DFT results

According to r2SCAN+rVV10, tetragonal NaLiZnBr4 (I-4) has a magnetization M of 0.00 μB per atom. At the r²SCAN level, tetragonal SrCo2Ge2 (I4/mmm) shows a magnetization M of 0.00 μB per atom. According to rev-vdW-DF2, orthorhombic antimony(III) fluoride (Pnma) has a magnetization M of 0.00 μB per atom. At the r²SCAN level, Lu2PBr (R-3m) shows a magnetization M of 0.00 μB per atom. At the r2SCAN+rVV10 level, orthorhombic bismuth selenide bromide (Pnma) shows a magnetization M of 0.00 μB per atom. At the r²SCAN level, orthorhombic SrPtCd2 (Cmcm) shows a magnetization M of 0.00 μB per atom. At the r2SCAN+rVV10 level, rhombohedral YInTe2 (R-3m) shows a magnetization M of 0.00 μB per atom. At the r2SCAN+rVV10 level, tetragonal NaSrSb (P4/nmm) shows a magnetization M of 0.00 μB per atom. According to r2SCAN+rVV10, hexagonal InTaS2 (P-6m2) has a magnetization M of 0.00 μB per atom. According to r²SCAN, tetragonal Cs2OsO4 (I-42d) has a magnetization M of 0.00 μB per atom. At the r²SCAN level, tetragonal MgNb2MoH4 (P4/mmm) shows a magnetization M of 0.00 μB per atom. At the r²SCAN level, cubic TiCoRhBe (F-43m) shows a magnetization M of 0.00 μB per atom. At the PBEsol level, Sr2In (I4/mmm) shows a magnetization M of 0.00 μB per atom. At the r²SCAN level, Cs2HgF4 (I4/mmm) shows a magnetization M of 0.00 μB per atom. According to PBEsol, LuAlTe (P4/nmm) has a magnetization M of 0.00 μB per atom. According to r²SCAN, monoclinic neodymium orthotantalate (P21) (remark: 4f moments left out) has a magnetization M of 0.00 μB per atom. According to r²SCAN, IrBe3 (P63/mmc) has a magnetization M of 0.00 μB per atom. According to r2SCAN+rVV10, NaBiSe2 (I41/amd) has a magnetization M of 0.00 μB per atom. At the r2SCAN+rVV10 level, orthorhombic Rb2P3 (Fmmm) shows a magnetization M of 0.00 μB per atom. At the r²SCAN level, orthorhombic ThPtCd (Pnma) shows a magnetization M of 0.00 μB per atom. According to PBEsol, monoclinic LiSc(CN2)2 (C2/m) has a magnetization M of 0.00 μB per atom. According to rev-vdW-DF2, IrTe3 (P-31m) has a magnetization M of 0.00 μB per atom. At the HSE06+D3 level, orthorhombic ScHICl (Cmc21) shows a magnetization M of 0.00 μB per atom. According to r²SCAN, hexagonal Li2CuN (P6/mmm) has a magnetization M of 0.00 μB per atom. According to r²SCAN, Rb2SrGeO4 (Pc) has a magnetization M of 0.00 μB per atom. According to HSE06+D3, CaMgAsI (P-3m1) has a magnetization M of 0.00 μB per atom. At the r2SCAN+rVV10 level, RbIn3 (P4/nmm) shows a magnetization M of 0.00 μB per atom. According to r²SCAN, double perovskite NaLaMgWO6 (P21) has a magnetization M of 0.00 μB per atom. At the PBEsol level, β-MoGe2 (I4/mmm) shows a magnetization M of 0.00 μB per atom. According to r2SCAN+rVV10, rhombohedral CaBiO3 (R3) has a magnetization M of 0.00 μB per atom. At the r2SCAN+rVV10 level, tetragonal RaBaBi (P4/nmm) shows a magnetization M of 0.00 μB per atom. At the r²SCAN level, MgPtSe (F-43m) shows a magnetization M of 0.00 μB per atom.